monoclinic Al2Au2SSe3 [C2, #5]
functional: DFT-r2SCAN
lowest optical phonon frequency at Γ (imaginary shown as negative): 41.68 cm-1